We ran MACE-MPA-0+D3(BJ) (machine-learned potential) on HgInTeI (space group P3m1) and found that its Voigt–Reuss–Hill shear modulus is 9.25 GPa, its Young's modulus E in the Hill approximation is 23.56 GPa, its elastic modulus C11 is 39.61 GPa, its elastic modulus C12 is 13.90 GPa, its elastic modulus C13 is 9.38 GPa and its elastic modulus C33 is 20.82 GPa.

We ran SOGGA on Bi on the Ir site in Ir3Ca5O12 (space group P-62m, no. 189) (substituted fraction x = 1/6) and found that its DOS within ~0.4 eV of EF is 0.495 states/eV per atom.

We ran vdW-DF2 on a Cu substitutional on Ni (Cu_Ni) (next to 1 Pd and 6 Te) in CoPdNi2Te6 (space group R3) (1 in 6) and found that its DOS within ~0.4 eV of EF is 0.621 states/eV per atom.

We ran PET-OMAD-S (machine-learned potential) on ScZrP2 (space group R-3m) and found that its Voigt–Reuss–Hill shear modulus is 65.02 GPa, its Young's modulus E in the Hill approximation is 165.2 GPa, its elastic modulus C11 is 203.7 GPa, its elastic modulus C12 is 64.35 GPa, its elastic modulus C13 is 92.96 GPa and its elastic modulus C33 is 172.7 GPa.